Simulation summary

| formula | system | functional | remark | result |
|---|---|---|---|---|
| C_Si defect near the SiO2/4H-SiC(11-20) interface after nitridation of the SiO2 | site coordinated to 4 C in the 4H-SiC layer, at a distance of 3.7 Å from interface 1 | HSE | one site in one model; this method missed its lab check | isotropic C-13 hyperfine coupling of the atom with the largest spin density, charge state +1 67.5 MHz |
| C on O's site with added H near the interface of amorphous SiO2 on β-Ga2O3(-201) | distance into β-Ga2O3 from interface 1: 3.2 Å | HSE | one site in one model; this method missed its lab check | isotropic C-13 hyperfine coupling of the atom with the largest spin density, charge state +4 62.8 MHz |